Simulation summary

When chlorine substituting for oxygen in Ba2LaRuO6 (R-3) (1 of 18 replaced) is calculated with GGA-PBEsol (remark: not the ground state), the energy of substitution is 1.20 eV.

We ran OFR2 on platinum substituting for iridium (6-fold site) in La3Ir7Pd2 (C2/m) (1 of 21 replaced) (remark: doubtful: it includes the strain energy of another functional's geometry) and found that its energy of substitution is -0.71 eV.

When Ge substituting for As (next to 4 Y and 2 Zr) in Y3ZrAs4 (Cmmm) (1 in 16) is calculated with PET-MAD-S 1.6 (machine-learned potential), the energy of substitution is 1.35 eV.

When Ca substituting for Sc (9-fold site) in Sc4N2Te3 (Pnma) (1 in 16) is calculated with r²SCAN, the energy of substitution is 1.35 eV.

When tellurium substituting for antimony (site 2 of 2) in ordered In0.5Ga0.5As0.625Sb0.375 (Amm2) (1 of 6 replaced) is calculated with SevenNet-l3i5 (machine-learned potential), the energy of substitution is -0.14 eV.

When zirconium substituting for hafnium in Hf2V3Fe (R-3m) (1 of 8 replaced) is calculated with GGA-PBEsol, the energy of substitution is 0.11 eV.

We ran LDA on In substituting for Mg in karrooite (MgTi2O5) (Cmcm) (1 in 6) (remark: doubtful: it includes the strain energy of another functional's geometry) and found that its energy of substitution is 3.64 eV.

We ran r2SCAN+SOC on phosphorus substituting for germanium (site 5 of 5) in ordered Ge2.5Si1.5C3 (Cm) (1 of 20 replaced) (remark: doubtful: it includes the strain energy of another functional's geometry) and found that its energy of substitution is 0.47 eV.